Q: What does DFT (r2SCAN) give for hexagonal Y₄AlN₃ [P6₃/mmc]?
A: The L* (CIELAB colour) is 61, the a* (CIELAB colour) is 4, the CIELAB b* is 2 and the colour coordinate C* (CIELAB) is 5.